* Ba2 Pb1 S3 (space group P$\bar{3}$m1), on the lattice of Ba2CaS3: DFT (r2SCAN) B$_{0}$ 58 GPa
* Ni1 Si3 Zr1 (space group Cmmm): DFT (PBEsol) B$_{0}$ 159 GPa
* HT-copper cyanide, on the lattice of AgCN: HSE06+D3 (remark: doubtful: it relaxed to a cell whose proportions differ from the given one's by over 8%) B$_{0}$ 8 GPa
* Pb1 S3 Zr1 (space group Pm$\bar{3}$m): DFT (PBEsol) B$_{0}$ 82 GPa
* Ir1 K1 Se2 (space group P$\bar{3}$m1), on the lattice of KIrS2: SevenNet-0 (machine-learned potential) B$_{0}$ 83 GPa
* C3 Nb4 Ta1 V1 (space group Cm): SevenNet-0 (machine-learned potential) B$_{0}$ 209 GPa
* Au4 Bi3 Ga3 (space group P3m1), on the lattice of Au4Ga3Sb3: DFT (PBEsol) B$_{0}$ 111 GPa
* Rh1 Ti2 V3 (space group R$\bar{3}$m): DFT (PBEsol) B$_{0}$ 188 GPa
* Ta2NbMo5 (space group I4/mmm): hybrid DFT (HSE06) B$_{0}$ 257 GPa
* Ga1 Pt1 Sr1 (space group P2$_{1}$3): PET-OMat-S (machine-learned potential) B$_{0}$ 56 GPa
* TaNb9 (space group P4/mmm): GFN1-xTB (tight binding) B$_{0}$ 109 GPa
* Ir1 Mo1 O6 Ru1 (space group P3m1): PET-OMat-S (machine-learned potential) B$_{0}$ 268 GPa
* Hg2CdSeTe2 (space group P3m1): DFT (PBEsol) B$_{0}$ 45 GPa
* yttrium disulfide (YS$_{2}$) (space group C2/m), on the lattice of LuS2: MACE-MPA-0 (machine-learned potential) B$_{0}$ 87 GPa
* Al4 As3 In2 Sb3 (space group P3m1): PET-OMat-S (machine-learned potential) B$_{0}$ 48 GPa
* Cs2ScBr5 (space group P4/mmm): PET-OMAD-S (machine-learned potential) B$_{0}$ 11 GPa
* Nb4W2CoPt (space group R-3m): MACE-MPA-0 (machine-learned potential) B$_{0}$ 221 GPa
* Mn7 N2 Ni1 (space group P4/mmm): MACE-MPA-0 (machine-learned potential) B$_{0}$ 146 GPa
* Ag1 Al2 Li1 Se4 (space group I$\bar{4}$): hybrid DFT (HSE06) B$_{0}$ 47 GPa
* Ba1 O6 V4 (space group P4/mmm): SevenNet-l3i5 (machine-learned potential) B$_{0}$ 104 GPa
* Hg4Zn2S3Te3 (space group P3m1): DFT (PBEsol) B$_{0}$ 52 GPa
* TaNi2Al5 (space group I4/mmm): MACE-MPA-0 (machine-learned potential) B$_{0}$ 150 GPa
* Al1 Pd5 (space group Pmmn): EAM (force field) B$_{0}$ 161 GPa
* Ni2 V1 Zn3 (space group P4/mmm): DFT (PBEsol) B$_{0}$ 168 GPa
* CuNi2Se4 (space group C2/m): MACE-MPA-0 (machine-learned potential) B$_{0}$ 69 GPa
* Al1 Ga1 Te3 (space group Pmm2): PET-OMAD-S (machine-learned potential) B$_{0}$ 27 GPa
* Ta5Mo2 (space group C2/m): hybrid DFT (HSE06) B$_{0}$ 223 GPa
* Li2 Mg1 S4 Si1 (space group Aem2): PET-MAD-S 1.6 (machine-learned potential) B$_{0}$ 36 GPa
* Co1 Pd1 Ti6 (space group Pm$\bar{3}$): MACE-MPA-0 (machine-learned potential) B$_{0}$ 134 GPa
* Ca1 In2 Ni4 Sn1 (space group R$\bar{3}$m): PET-OMat-S (machine-learned potential) B$_{0}$ 64 GPa
* Ca3 Co1 O1 (space group Pm$\bar{3}$m): PET-OMat-S (machine-learned potential) B$_{0}$ 42 GPa
* Mn2 Nb1 S4 (space group C2/m): SevenNet-0 (machine-learned potential) B$_{0}$ 88 GPa